At the rev-vdW-DF2 level, Pt in place of one Ni atom 1.7 Å below the ferromagnetic Ni(100) surface (remark: this method missed its lab check on pure metals) shows an energy to replace one nickel atom with platinum, using solid platinum and ferromagnetic solid nickel as reservoirs of -0.09 eV and an energy change on moving the impurity to this site from an equivalent site 5.2 Å below the surface of 0.04 eV.
At the r2SCAN+rVV10 on rescaled rev-vdW-DF2 geometries level, Rh substituting for one Al atom at a depth of 1.1 Å in Al-terminated Al₃Ti(110) (remark: the same calculation in rev-vdW-DF2 missed its lab check on pure metals) shows a substitutional formation energy E_form (Rh supplied by solid rhodium, Al removed to solid aluminum) of -0.32 eV and an energy change on moving the impurity to this site from an equivalent site 4.0 Å below the surface of -0.80 eV.
According to rev-vdW-DF2, one Sb atom filling a single Ti vacancy 0.4 Å beneath the Si/Ti-terminated (210) facet of TiSi (in the b < c < a setting, Sb leaves the lattice site during relaxation) (remark: this method missed its lab check on pure metals) has a substitution energy of Sb for Ti (Sb referenced to gas-phase SbH₃ minus 3/2 H₂, Ti to solid Ti) of 0.48 eV and an energy change on moving the impurity to this site from an equivalent site 5.1 Å below the surface of -2.99 eV.
According to r2SCAN+rVV10 on rescaled rev-vdW-DF2 geometries, one H atom in Rh(100) (substitutional site, top surface layer) (H in a side position in the vacancy, including vacancy formation) (remark: the same calculation in rev-vdW-DF2 missed its lab check on pure metals; metastable, as the impurity lies lower away from the site) has a ΔE_sub for H replacing Rh, gas-phase ½ H₂ and solid Rh references of 0.47 eV and an energy change on moving the impurity to this site from an equivalent site 3.7 Å below the surface of -1.36 eV.
At the BEEF-vdW on rescaled rev-vdW-DF2 geometries level, Ir substituting for one Nb atom at a depth of 4.1 Å in Si-terminated NbSi₂(10-12) (remark: the same calculation in rev-vdW-DF2 missed its lab check on pure metals) shows a substitutional formation energy E_form (Ir supplied by solid iridium, Nb removed to solid niobium) of 0.99 eV.
At the rev-vdW-DF2 level, H_Ti defect at a depth of 4.2 Å in Si-terminated C49-TiSi₂(021) (axes a < c < b, H sits at the side of the vacancy, whose formation is included) (remark: this method missed its lab check on pure metals; the real surface would probably be partly covered by its own adatoms) shows a ΔE_sub for H replacing Ti, gas-phase ½ H₂ and solid Ti references of 3.80 eV and an energy change on moving the impurity to this site from an equivalent site 4.5 Å below the surface of 0.12 eV.
At the PBEsol on r2SCAN geometries level, W-site Zn in amorphous W₂C (site-averaged) (remark: not checked against measurements; a learned potential made the glass) shows an E_f of the substitutional defect relative to bulk Zn and bulk W of 0.79 eV.
At the r2SCAN+rVV10 on rescaled rev-vdW-DF2 geometries level, one Sb atom in Mo(111) (substitutional site, top surface layer) (remark: the same calculation in rev-vdW-DF2 missed its lab check on pure metals) shows a substitution energy of Sb for Mo (Sb referenced to gas-phase SbH₃ minus 3/2 H₂, Mo to solid Mo) of -3.80 eV and an energy change on moving the impurity to this site from an equivalent site 5.2 Å below the surface of -3.48 eV.
At the rev-vdW-DF2 level, substitutional I on the Si site 2.3 Å below the Mo/Si-terminated (110) surface of tetragonal MoSi₂ (remark: this method missed its lab check on pure metals) shows a formation energy of substitutional I on the Si site relative to HI(g) − 1/2 H₂(g) and Si(s) of 3.85 eV and an energy change on moving the impurity to this site from an equivalent site 4.5 Å below the surface of -0.41 eV.
According to rev-vdW-DF2, a single F dopant replacing a host atom 2.3 Å under the Ru(10-11) surface (remark: this method missed its lab check on pure metals) has a formation energy of substitutional F on the Ru site relative to HF(g) − 1/2 H₂(g) and Ru(s) of 4.44 eV and an energy change on moving the impurity to this site from an equivalent site 4.4 Å below the surface of -0.01 eV.
According to rev-vdW-DF2, Al/Rh-terminated RhAl(110) with one outermost Al atom replaced by Nb (remark: this method missed its lab check on pure metals) has a substitutional formation energy E_form (Nb supplied by solid niobium, Al removed to solid aluminum) of 1.51 eV and an energy change on moving the impurity to this site from an equivalent site 4.3 Å below the surface of -0.28 eV.
At the rev-vdW-DF2 level, one H atom in Ir(100) (substitutional site, top surface layer) (H in a side position in the vacancy, including vacancy formation) (remark: this method missed its lab check on pure metals; the real surface reconstructs, unlike this one; metastable, as the impurity lies lower away from the site) shows a ΔE_sub for H replacing Ir, gas-phase ½ H₂ and solid Ir references of 0.91 eV and an energy change on moving the impurity to this site from an equivalent site 3.8 Å below the surface of -1.22 eV.
At the r2SCAN+rVV10 on rescaled rev-vdW-DF2 geometries level, S in place of one Ti atom 5.1 Å below the Si/Ti-terminated Ti5Si3(0001) surface (S relaxes off the site) (remark: the same calculation in rev-vdW-DF2 missed its lab check on pure metals; the slab may have a lower magnetic state) shows an E_f(S_Ti) referenced to H₂S(g) − H₂(g) and solid Ti of 0.43 eV.